Calculations on substitutional nitrogen on the oxygen site next to the aluminum vacancy in theta-Al2O3 (charge +3, spin 1/2, on the Al site with 4 O at a mean 1.77 Å and the O site with 3 Al at a mean 1.83 Å, about Cs symmetry, nucleus: O with 3 Al at 1.78 to 1.86 Å, 3.75 Å from the atom with the most spin) with HSE06 yield a p-projected spin magnetization within the atom's PAW sphere of 0.007 electrons. With HSE06, we obtain for substitutional germanium on the yttrium site next to the yttrium vacancy in cubic Y2O3 [Ia-3, No. 206] (charge -1, spin 1/2, on the Y site with 6 O at a mean 2.28 Å and the Y site with 6 O at a mean 2.28 Å, about C1 symmetry, nucleus: O with 4 Y at 2.20 to 2.33 Å, 2.89 Å from the atom with the most spin) (remark: this charge is never the stable one) a p-projected spin magnetization within the atom's PAW sphere of 0.024 electrons. With HSE06, we obtain for substitutional nitrogen on the oxygen site next to substitutional titanium on the zirconium site in monoclinic ZrO2 (charge 0, spin 1/2, on the O site with 3 Zr at a mean 2.09 Å, about C1 symmetry, nucleus: O with 1 Ti at 1.86 Å and 2 Zr at 2.15 to 2.22 Å, 2.66 Å from the atom with the most spin) (remark: this charge is never the stable one) a p-projected spin magnetization within the atom's PAW sphere of 0.048 electrons. With HSE06, we obtain for substitutional lithium on the aluminum site next to substitutional silicon on the aluminum site in 2H-AlN (charge 0, spin 1/2, about C1 symmetry, nucleus: N with 3 Al at 1.88 to 1.89 Å and 1 Li at 2.36 Å, with the most spin) a p-projected spin magnetization within the atom's PAW sphere of 0.488 electrons.